r2SCAN predicts that PtRhNiCr in Pmmm has an interband imaginary permittivity ε″ at 3 eV of 17 and an interband imaginary permittivity ε″ at 5 eV of 5.9. r2SCAN gives Ag4BiP10 in R3m an interband imaginary permittivity ε″ at 0.5 eV of 2.9, an interband imaginary permittivity ε″ at 0.75 eV of 10, an interband imaginary permittivity ε″ at 1 eV of 9.0, an interband imaginary permittivity ε″ at 1.25 eV of 5.2, an interband imaginary permittivity ε″ at 1.5 eV of 8.3 and an interband imaginary permittivity ε″ at 2 eV of 7.5. r2SCAN predicts that V2WFe in P4/mmm has an interband imaginary permittivity ε″ at 0.5 eV of 47, an interband imaginary permittivity ε″ at 0.75 eV of 43, an interband imaginary permittivity ε″ at 1 eV of 41, an interband imaginary permittivity ε″ at 1.25 eV of 33, an interband imaginary permittivity ε″ at 1.5 eV of 32 and an interband imaginary permittivity ε″ at 2 eV of 32. r2SCAN gives InY2La in P4/mmm an interband imaginary permittivity ε″ at 3 eV of 12 and an interband imaginary permittivity ε″ at 5 eV of 4.4. r2SCAN predicts that Al2AuPt in P4mm has an interband imaginary permittivity ε″ at 0.5 eV of 4.1, an interband imaginary permittivity ε″ at 0.75 eV of 9.4, an interband imaginary permittivity ε″ at 1 eV of 13, an interband imaginary permittivity ε″ at 1.25 eV of 14, an interband imaginary permittivity ε″ at 1.5 eV of 15 and an interband imaginary permittivity ε″ at 2 eV of 22. r2SCAN gives Y3La in P-6m2 an interband imaginary permittivity ε″ at 3 eV of 10 and an interband imaginary permittivity ε″ at 5 eV of 3.2. r²SCAN+rVV10 predicts that Y4Ca2Sb3N2 in I4/mmm has an interband imaginary permittivity ε″ at 0.5 eV of 7.6, an interband imaginary permittivity ε″ at 0.75 eV of 7.4, an interband imaginary permittivity ε″ at 1 eV of 4.2, an interband imaginary permittivity ε″ at 1.25 eV of 4.5, an interband imaginary permittivity ε″ at 1.5 eV of 4.7 and an interband imaginary permittivity ε″ at 2 eV of 6.6. r2SCAN gives B6C in R-3m an interband imaginary permittivity ε″ at 0.5 eV of 3.0, an interband imaginary permittivity ε″ at 0.75 eV of 2.0, an interband imaginary permittivity ε″ at 1 eV of 2.0, an interband imaginary permittivity ε″ at 1.25 eV of 2.7, an interband imaginary permittivity ε″ at 1.5 eV of 5.2 and an interband imaginary permittivity ε″ at 2 eV of 5.3.